Calculated properties

r²SCAN gives CsNaPtH₂ (space group #160) a volume of 27.8 Å³ per atom. GGA-PBEsol gives BaTi2O5 (space group Pmmn) (remark: doubtful) a mean electron effective mass of 1.38 electron masses. HSE gives Co₄Cu₅ (space group #139) a density of states within about 0.2 eV of the Fermi level of 0.277 states/eV per atom, a spin polarisation near the Fermi level of -13.40 % and a largest spin moment on one atom of 2.045 μB. GGA-PBEsol predicts that Ba₂AuCuAl₆ (space group #166) has a bulk modulus of 61 GPa. GGA-PBEsol gives Ga₃Al₂N₄P (space group #8) (biaxially strained by -2% in the (010) plane) a volume of 12.0 Å³ per atom. WC gives Sc₂NiGa (space group #123) a density of states within about 0.2 eV of the Fermi level of 0.637 states/eV per atom and a mean Fermi velocity of 3.660 10⁵ m/s. PBEsol+DMFT predicts that MnCoZn₄ (space group #123) (ε = -3% along [100], all other strain components zero) has a largest lasting moment of a d shell in the paramagnet of 2.654 μB and a largest instantaneous moment of a d shell of 3.005 μB. RPA@r2SCAN gives ScNb₂B₆ (space group #191) a formation energy of -0.88 eV per atom. PET-OMat-S (machine-learned potential) predicts that CaBeGe (space group #216) (remark: without LO-TO splitting) has a highest zone-center phonon frequency of 288 cm⁻¹. GGA-PBEsol gives TaNb₂Mo₅ (space group #139) a resistivity at 300 K of 4.4 μΩ cm. r2SCAN+D3(BJ) gives SiSSe (space group #65) (4 GPa) a volume of 21.2 Å³ per atom. DD-r2SCANH+SOC predicts that BeAg₂TiS₄ (space group #121) has a calculated band gap of 2.09 eV. GGA-PBEsol gives Y₂S₂Se (space group #71) a bulk modulus of 54 GPa. BEEF-vdW gives Mg2SnSiAs4 (space group I-4) a mean electron effective mass of 0.09 electron masses. r²SCAN predicts that ordered Mg₀.₂₅Cd₀.₂₅Zn₀.₅Te (space group #121) has a mean electronic relative permittivity of 6.918 and a long-wavelength refractive index (mean over directions) of 2.630. SCAN0 predicts that K₂Mg₂Si₂O₇ (space group #162) (3 GPa) has a calculated band gap of 8.45 eV.